Crystal; Symmetry; System; Theory; Remark; Result
CrAg3S4; I-42m; neutral vacant Ag site (Va_Ag) (site 1 of 2), 32-atom supercell; rVV10; -; "density of states within about 0.4 eV of the Fermi level 0.377 states/eV per atom; spin polarisation near the Fermi level 60.26 %; net spin moment of the cell 2.989 μB; largest spin moment on one atom 1.257 μB"
LaSc3Zn4; P4/mmm; -; HSE06; -; density of states within about 0.4 eV of the Fermi level 0.644 states/eV per atom
SrCa6Mg2; P4/mmm; neutral vacant Ca site (Va_Ca) (site 2 of 3), 36-atom supercell; r2SCAN+SOC; -; density of states within about 0.4 eV of the Fermi level 1.038 states/eV per atom
Ba8RhAu2Cu; P2/m; neutral Cu interstitial (Cu_i), 24-atom supercell; r2SCAN; -; density of states within about 0.4 eV of the Fermi level 0.744 states/eV per atom
HfTi3Ni3Si5; Pm; -; r2SCAN+SOC; -; density of states within about 0.4 eV of the Fermi level 0.624 states/eV per atom
SnW2MoS8; Pmm2; Ta substituting for W (site 1 of 2), 1 in 4; r2SCAN+D3(BJ)-ATM; -; density of states within about 0.4 eV of the Fermi level 0.271 states/eV per atom
Fe2CoPt9; P4/mmm; -; r2SCAN; not the ground state; "density of states within about 0.4 eV of the Fermi level 0.745 states/eV per atom; spin polarisation near the Fermi level -20.55 %; largest spin moment on one atom 3.565 μB"
MgYPd2; P4/mmm; Ag substituting for Mg, 1 in 8; r2SCAN; -; density of states within about 0.4 eV of the Fermi level 0.383 states/eV per atom